PBEsol predicts that ZrTiSi₄ (C2/m, No. 12) (2/2 SL) has a density of states within about 0.4 eV of the Fermi level of 0.287 states/eV per atom.
optB88-vdW predicts that ZrGe (Pnma, No. 62) has a density of states within about 0.4 eV of the Fermi level of 0.328 states/eV per atom.
PBEsol predicts that La₂Ir₂Zn (Immm, No. 71) has a density of states within about 0.4 eV of the Fermi level of 0.650 states/eV per atom.
WC predicts that Cr₂B (I4/mcm, No. 140) has a density of states within about 0.4 eV of the Fermi level of 0.832 states/eV per atom.
vdW-DF gives VZnAlGa (Pmm2, No. 25) (4/4 SL) a density of states within about 0.4 eV of the Fermi level of 0.579 states/eV per atom.
LDA predicts that VMoNi4 (Pmmn) (2 + 2 superlattice) has a density of states within about 0.4 eV of the Fermi level of 0.788 states/eV per atom.
r2SCAN gives Y₃ZnN (P4/mmm, No. 123) a density of states within about 0.4 eV of the Fermi level of 0.796 states/eV per atom.
TPSS predicts that HfIr (P4/mmm, No. 123) has a density of states within about 0.4 eV of the Fermi level of 0.726 states/eV per atom.
r2SCAN gives Ni2TeSe6 (P-31m) a density of states within about 0.4 eV of the Fermi level of 0.523 states/eV per atom.
r2SCAN predicts that Mo₂IrCo (I4/mmm, No. 139) has a density of states within about 0.4 eV of the Fermi level of 0.601 states/eV per atom.
r2SCAN predicts that YCu₂Ni₂In (P4̄m2, No. 115) (2/2 SL) has a density of states within about 0.4 eV of the Fermi level of 0.632 states/eV per atom.
HSE06 gives HfTiV₆ (P4mm, No. 99) (1/1 SL) a density of states within about 0.4 eV of the Fermi level of 1.118 states/eV per atom.
PBEsol gives CoAgPtNiAl4 (Pmm2) (2 + 2 superlattice) a density of states within about 0.4 eV of the Fermi level of 0.406 states/eV per atom.
BEEF-vdW gives Nb₂Ta₂Co₆AgIr (R3m, No. 160) (1/1 SL) a density of states within about 0.4 eV of the Fermi level of 1.358 states/eV per atom.
PBEsol predicts that Li₂AuSb (F4̄3m, No. 216) has a density of states within about 0.4 eV of the Fermi level of 0.097 states/eV per atom.
MS-B86bl gives Ta3Nb3Zn2 (R-3) (2 + 2 superlattice) a density of states within about 0.4 eV of the Fermi level of 1.168 states/eV per atom.